First-principles data

r2SCAN+D3(BJ) gives HCFC-31 in P2<sub>1</sub> (under an applied pressure of 4 GPa) a lowest optical-branch frequency at the BZ center (negative for an imaginary mode) of 103.7 1/cm.
HISS gives Ag<sub>2</sub>InAlS<sub>2</sub>Se<sub>2</sub> in P1 a lowest optical-branch frequency at the BZ center (negative for an imaginary mode) of 38.76 1/cm.
HSE12 predicts that ZnTaVO<sub>6</sub> in P1 (biaxially strained by +2% in the (001) plane) has a calculated lowest direct bandgap of 4.582 eV.
vdW-DF3-opt2 predicts that GeSiC in Imm2 ([100] axis strained uniaxially by -3%) has a calculated VBM–CBM gap of 0.0 eV.
LDA gives Cu<sub>2</sub>Al<sub>2</sub>STe<sub>3</sub> in C2 (remark: doubtful) an orientationally averaged electronic relative permittivity ε<sub>r</sub>,∞ of 9.513 and a directionally averaged long-wavelength refractive index of 3.084.
SevenNet-l3i5 (machine-learned potential) predicts that In<sub>2</sub>Al<sub>2</sub>GaSb<sub>4</sub>As in Imm2 has a lowest optical-branch frequency at the BZ center (negative for an imaginary mode) of 36.07 1/cm.
r2SCAN+SOC gives ordered InP<sub>0.75</sub>Sb<sub>0.25</sub> in Amm2 (remark: doubtful: so small a gap may close between the k-points) a calculated VBM–CBM gap of 0.0 eV.
r2SCAN gives Nb2WCN2 in #38 a lowest optical-branch frequency at the BZ center (negative for an imaginary mode) of 158.5 1/cm.
PBEsol gives Cd<sub>2</sub>Pb<sub>2</sub>ZnSe<sub>5</sub> in R3m (remark: doubtful) a hole effective mass m<sub>h</sub>* harmonically averaged over directions of 0.752 m₀.
LDA predicts that Y<sub>3</sub>GeS<sub>2</sub> in P-3m1 has an electronic DOS in a window of about ±0.2 eV centered on the Fermi energy of 0.331 states/eV per atom.
MACE-MPA-0 (machine-learned potential) predicts that PdSe<sub>2</sub>F in C222<sub>1</sub> has a cell volume per atom of 20 Å3/atom.
HSE06 gives BaCu<sub>3</sub>O<sub>4</sub> in Cmmm ([001] axis strained uniaxially by +1.5%) (remark: doubtful) a net magnetic moment μ of 0.1 μB per atom.
B1WC predicts that Ge2SSeTe2 in C2, #5 (fixed Sn2SSeTe2 cell) has a calculated lowest direct bandgap of 1.199 eV.
r2SCAN gives Ga<sub>3</sub>AlBP<sub>5</sub> in Imm2 a D<sub>calc</sub> of 3.615 g/cm3, a mean nearest-neighbour (NN) spacing of 2.269 Å, an a-axis lattice constant of 3.702 Å, a unit-cell parameter b of 3.713 Å, a cell length c of 26.85 Å and an avg. NN distance at the P site (4 neighbors) of 2.292 Å.
HSE06 gives BaCa<sub>2</sub>LaAu in P4/mmm (remark: doubtful: it includes the strain energy of another functional's geometry) a ΔH<sub>f</sub> of -0.3 eV/atom.
HSE06 predicts that Ni<sub>3</sub>PtAl<sub>4</sub> in Pmmm (remark: without LO-TO splitting) has a highest-frequency Γ mode without LO–TO splitting of 353 1/cm.